Computed values

| Compound | Space group | System | Method | Result |
|---|---|---|---|---|
| Cl1 I1 Sn1 | Pnma | carriers: electrons | HSE06 | HSE06 electron effective mass along the lightest direction 0.37 mₑ; me* (HSE06, heaviest direction) 2.62 mₑ; assured conduction-band density of states effective mass at the HSE06 level 2.46 mₑ; n-type Fermi surface complexity factor Nv*K* from HSE06 4.9; assured Fermi surface complexity factor for electrons from HSE06 4.9; minimum vertical separation between the two lowest conduction bands near the CBM (HSE06) 0.00 eV |
| Y2AlTeSeBr3Cl2 | C2/c | - | Meep, on r2SCAN with the gap of HSE06 | wire grid polarizer contrast ratio at 193 nm 51.2 dB; transmission of the wire grid at 193 nm 28 % |
| SOF₂ (thionyl difluoride) | Pmn2₁ | - | r2SCAN+rVV10 | calculated direct gap Eg^dir 5.78 eV |
| Al6SiTe3O20 | Cmmm | - | r2SCAN | shear modulus G 152 GPa; Young's modulus (Y) 374 GPa |